Calculated properties

We ran PBEsol (partly with r2SCAN force constants) + T-matrix on W incorporated on the Al sublattice in α-alumina (neutral, 3 unpaired electrons) (remark: not checked against measurements; leaves out scattering by the defect's spin or reorientation) and found that its resonant phonon-scattering frequency is 3.7 THz.
When the reaction O-H* + WF6 → O-WF5* + HF at a full inhibitor layer of bis(dimethylamino)dimethylsilane (bound by SiMe2(NMe2)2 + H* → SiC4H12N* + C2H7N; 2.1 per nm²), less one molecule per cell, on OH-terminated amorphous SiO2 (4.1 OH nm⁻²) (1.45 nm² cell) is calculated with optB88-vdW//r2SCAN+rVV10 (remark: not checked against measurements; one patch of a glass that a learned potential made; the reference layer relaxed to a lower form; the slab has a lower form), the transition-state energy (relative to the separated reactants) is 0.58 eV, the activation barrier (from the adsorbed state) is 1.17 eV, the shift of the transition-state energy by the inhibitor (inhibited less uninhibited surface, each at its best site) is 0.48 eV, the reaction energy (from the separated reactants to the adsorbed products) is 0.28 eV and the reaction energy (from the separated reactants to the separated products) is 0.33 eV.
When the reaction Ti(N(CH3)2)4* + H* → Ti(N(CH3)2)3* + HN(CH3)2* on Al-terminated γ-TiAl(110) is calculated with harmonic transition-state theory on optB88-vdW//rev-vdW-DF2 (remark: the same calculation in rev-vdW-DF2 missed its lab check on barriers; a lower path, on which other bonds change too, may exist), the log10 of the forward rate constant in s⁻¹ (200 °C, per site at unit coverages) is -3.7, the log10 of the forward rate constant in s⁻¹ (300 °C, per site at unit coverages) is -0.7, the log10 of the forward rate constant in s⁻¹ (400 °C, per site at unit coverages) is 1.5 and the log10 of the backward rate constant in s⁻¹ (300 °C, per site at unit coverages) is -6.8.
We ran LAK on r2SCAN geometries on an In atom (bonded to 5 O; to 4 O without the defect; 2.41 Å from the defect) at interstitial H (charge -1; as a hydroxyl; nearest metals In at 2.4 Å, In at 2.5 Å, Zn at 2.6 Å, Zn at 2.8 Å and Ga at 3.1 Å) in low-density amorphous structure of InGaZnO4 at 5.24 grams per cubic centimetre (remark: such values missed their lab check, which had only other elements; a learned potential made the glass; metals trap two of the electrons, and in HSE06 such forms are almost never as stable as charge +1; includes a lasting rearrangement of the glass) and found that its quadrupole coupling C_Q of ¹¹⁵In is -207 MHz.
When a Pca2_1 Hf0.5Zr0.5O2 (111) slab in vacuum (5 cation layers) (polar axis c, Hf and Zr in alternate planes, with 1 × (3 O replaced by 2 N) on each face per 45 Å² cell) is calculated with one-shot HSE06 on r2SCAN+rVV10 orbitals and geometries (remark: not checked against measurements; the k-mesh can miss a band edge), the electron affinity (from the bulk band edge, polarization's positive face) is 0.88 eV and the electron affinity (from the bulk band edge, polarization's negative face) is 2.17 eV.
We ran optB88-vdW//rev-vdW-DF2 on an adlayer of OH on Si-terminated hexagonal MoSi2(10-11) (1.07 nm² cell) (remark: not checked against measurements; lies above a mixture of thinner and denser layers in rev-vdW-DF2) and found that its mean formation energy per adsorbate (5.6 per nm², against H2O(g) and H2(g)) is -1.11 eV.
We ran DFT (r2SCAN) on As substituting for Si at the coincidence interface of tetragonal MoSi2(110) with Ti-terminated TiN(111) (one solute atom per 0.71 nm², matched at 4:9 surface cells, rotated by 0.1°, TiN strained by 0.9% and 0.6%) (remark: not checked against measurements; an idealized interface, with no sites tried inside the TiN) and found that its segregation energy from a substitutional site in bulk MoSi2 (negative if bound) (most stable site) is -0.46 eV.
We ran HSE06-D3(BJ)//r2SCAN+rVV10 with a ωB97M-V cluster correction on the reaction NH3(g) → NH2* + H* (dissociative adsorption) at the two atoms of one dimer (bare Si and bare Si) on otherwise Cl-covered Si(001)-2×1 (2.36 nm² cell) (remark: r2SCAN+rVV10 missed its lab check on barriers) and found that its activation barrier (from the adsorbed state) is 1.30 eV, its transition-state energy (relative to the separated reactants) is -0.73 eV and its reverse barrier is 1.95 eV.